We ran r2SCAN on HSE06 geometries on Ca on Hf's site next to Ta on Hf's site in monoclinic HfO2 (P21/c) (charge -2, spin 1/2, about C1 symmetry, nucleus: Ca with 7 O at 2.21 to 2.42 Å, part of the defect, 3.28 Å from the atom with the most spin) (remark: the isotropic part lacks core polarization) and found that its ⁴³Ca Fermi contact coupling is -0.13 MHz and its anisotropic ⁴³Ca hyperfine constant b (A∥ = a + 2b) is -0.12 MHz.

When a complex of a lithium substitutional on aluminum and a calcium substitutional on aluminum in 2H-aluminum nitride (charge -2, spin 1/2, about Cs symmetry, nucleus: Ca with 5 N at 2.16 to 2.78 Å, part of the defect, 2.16 Å from the atom with the most spin) is calculated with PBEsol on HSE06 geometries (remark: the isotropic part lacks core polarization), the ⁴³Ca Fermi contact coupling is -5.45 MHz and the anisotropic ⁴³Ca hyperfine constant b (A∥ = a + 2b) is -7.09 MHz.

When a complex of a hydrogen interstitial defect and a calcium substitutional on gallium in wurtzite gallium(III) nitride (P6_3mc, No. 186) (charge +1, spin 1/2, about C1 symmetry, nucleus: Ca with 4 N at 2.20 to 2.28 Å, part of the defect, 2.28 Å from the atom with the most spin) is calculated with hybrid DFT (HSE06) (remark: the isotropic part lacks core polarization), the ⁴³Ca Fermi contact coupling is -19.7 MHz and the anisotropic ⁴³Ca hyperfine constant b (A∥ = a + 2b) is -5.50 MHz.

We ran DD-PBE0 on HSE06 geometries on a complex of a missing gallium atom and a calcium substitutional on gallium in beta-gallium(III) oxide (charge -1, spin 1/2, on the Ga site with 4 O at a mean 1.84 Å and the Ga site with 6 O at a mean 2.00 Å, about C1 symmetry, nucleus: Ca with 7 O at 2.16 to 2.83 Å, part of the defect, 2.37 Å from the atom with the most spin) (remark: the isotropic part lacks core polarization) and found that its ⁴³Ca Fermi contact coupling is 1.39 MHz and its anisotropic ⁴³Ca hyperfine constant b (A∥ = a + 2b) is -0.17 MHz.

When a complex of a nitrogen substitutional on oxygen and a calcium substitutional on yttrium in bixbyite yttria (charge -1, spin 1/2, on the Y site with 6 O at a mean 2.28 Å, about C1 symmetry, nucleus: Ca with 5 O at 2.29 to 2.41 Å and 1 N at 2.51 Å, part of the defect, 2.51 Å from the atom with the most spin) is calculated with hybrid DFT (HSE06) (remark: the isotropic part lacks core polarization), the ⁴³Ca Fermi contact coupling is -11.7 MHz and the anisotropic ⁴³Ca hyperfine constant b (A∥ = a + 2b) is -3.26 MHz.

When a complex of a missing oxygen atom and a calcium substitutional on zirconium in monoclinic zirconium dioxide (charge -1, spin 1/2, on the O site with 3 Zr at a mean 2.09 Å, about C1 symmetry, nucleus: Ca with 6 O at 2.19 to 2.36 Å, part of the defect, 4.06 Å from the atom with the most spin) is calculated with PBEsol on HSE06 geometries (remark: the isotropic part lacks core polarization), the ⁴³Ca Fermi contact coupling is -17.2 MHz and the anisotropic ⁴³Ca hyperfine constant b (A∥ = a + 2b) is -1.77 MHz.

When a complex of a hydrogen interstitial defect and a calcium substitutional on aluminum in sapphire (aluminum oxide) (charge -1, spin 1/2, about C1 symmetry, nucleus: Ca with 6 O at 2.07 to 2.29 Å, part of the defect, 2.71 Å from the atom with the most spin) is calculated with hybrid DFT (HSE06) (remark: this charge is never the stable one; the isotropic part lacks core polarization), the ⁴³Ca Fermi contact coupling is 1.33 MHz and the anisotropic ⁴³Ca hyperfine constant b (A∥ = a + 2b) is -0.12 MHz.